First-principles data

Ga3 Pt2 Sc3 (No. 189) / DFT (LDA) (remark: doubtful: it includes the strain energy of another functional's geometry) / ΔE$_f$: -0.91 eV per atom
Fe4 Hf1 Ta1 (No. 216) / hybrid DFT (HSE06) / ΔE$_f$: -0.07 eV per atom